## MgTe (space group Fm-3m)
vdW-DF-cx results
remark: doubtful
electron effective mass m*: 0.22 m0

## SrPbH6 (space group R-3)
r2SCAN results
near-Fermi-level density of states (DOS, window half-width ≈ 0.4 eV): 0.103 states/eV per atom

## 211 MAX phase Ta2AlC, substitutional Si on the C site, 1/8 substitution
r2SCAN results
lattice parameter a: 3.117 Å
lattice constant c: 13.96 Å
avg. dopant–NN distance (6 neighbors): 2.338 Å
volumetric strain based on volume per atom: 2.951 %

## monoclinic InGa7PSb7 (space group Cm), neutral Ga vacancy (site 7 of 7), vs. pure elements, 32 atoms/cell
HSE06 results
remark: doubtful: it includes the strain energy of another functional's geometry
defect formation energy: 2.89 eV

## ZnHfO3 (space group R3c)
PBEsol results
volume per atom: 11.4 Å^3/atom

## tetragonal V2CrCo (space group P4/mmm)
r²SCAN+rVV10 results
remark: doubtful
total magnetic moment per atom: 0.27 Bohr magnetons per atom

## monoclinic TaW3SSe7 (space group Pm), neutral Se vacancy (site 2 of 7), periodic cell with 24 atoms
r2SCAN results
near-Fermi-level density of states (DOS, window half-width ≈ 0.4 eV): 0.194 states/eV per atom

## orthorhombic Nb2Au (space group Fmmm)
TM results
near-Fermi-level density of states (DOS, window half-width ≈ 0.4 eV): 0.663 states/eV per atom

## trigonal Mg3CuAl3Ge2 (space group P31m), neutral Ge-on-Mg antisite defect, vs. pure elements, 27 atoms/cell
SG4 results
remark: doubtful: it includes the strain energy of another functional's geometry
defect formation energy: 0.73 eV

## tetragonal CaAu4Cd2 (space group I4/mmm), (100)-oriented surface, 7.1 Å thin film
HSE12 results
remark: doubtful: it includes the strain energy of another functional's geometry
E_surf: 0.96 J/m^2

## hexagonal RbMnI3 (space group P6_3/mmc), substitutional Al on the Mn site, 1/6 substitution
PBEsol+DMFT results
maximum long-time d-shell magnetic moment in the paramagnetic phase: 4.871 μ_B
maximum instantaneous local moment of a d shell: 4.884 μ_B

## hexagonal FeCo6P4 (space group P-6m2), neutral P vacancy (6-fold site), vs. pure elements, 33 atoms/cell
PBEsol results
remark: not the ground state
defect formation energy: 2.94 eV

## InNiGe (space group F-43m), neutral Ni-on-Ge antisite, 24-atom cell
BEEF-vdW results
near-Fermi-level density of states (DOS, window half-width ≈ 0.4 eV): 0.500 states/eV per atom

## In2Sb4Se4Te5, substitutional Ti on the Sb site (site 2 of 4) in a sheet, 1/8 substitution
PBEsol results
remark: doubtful
WF: 4.52 eV

## YPtP (space group P-6m2), (11-20) surface, 6.1 Å film
v2-sregTM results
calculated band gap: 0.00 eV

## orthorhombic SnGe5 (space group Cmc2_1), (100)-oriented surface, 12.3 Å slab, dangling bonds saturated with H
HSE06 results
ionization energy: 4.62 eV

## trigonal Ti2TaAlC2 (space group P-3m1), substitutional Cd on the Al site, 25% Cd-doped
BEEF-vdW results
near-Fermi-level density of states (DOS, window half-width ≈ 0.4 eV): 0.382 states/eV per atom

## orthorhombic Co2NiCuAl4 (space group Amm2), neutral N at an interstitial site, periodic cell with 32 atoms
HISS results
near-Fermi-level density of states (DOS, window half-width ≈ 0.4 eV): 0.261 states/eV per atom

## Ca3Cu2Zn2P4 (space group P-3m1), neutral Ca vacancy (next to 6 Cu and 6 P), 33-atom cell
r2SCAN results
avg. 1NN radial relaxation around the defect (+ outward, − inward): -0.005 Å
largest host-atom relaxation distance: 0.052 Å

## rhombohedral LaFe2Si (space group R3m)
PBEsol results
isotropic aggregate VP: 5.195 km s⁻¹
polycrystalline transverse sound velocity: 2.810 km s⁻¹
Debye temperature (elastic): 360.6 K

## hexagonal Ti3Ir2NiAl3 (space group P-62m), neutral Ti vacancy, vs. pure elements, 27 atoms/cell
r2SCAN results
defect formation energy: 3.51 eV

## orthorhombic CdSnPSb (space group I2_12_12_1)
LDA results
calculated occupied-unoccupied gap: 0.032 eV

## orthorhombic Y5Ni2As (space group Fmmm)
PBEsol results
near-Fermi-level density of states (DOS, window half-width ≈ 0.4 eV): 0.911 states/eV per atom

## tetragonal Co3Zn (space group P4/mmm)
PBEsol results
near-Fermi-level density of states (DOS, window half-width ≈ 0.4 eV): 1.044 states/eV per atom
spin polarisation of the electronic states near the Fermi level: -57.47 %
largest local spin magnetic moment μ_spin: 1.678 μ_B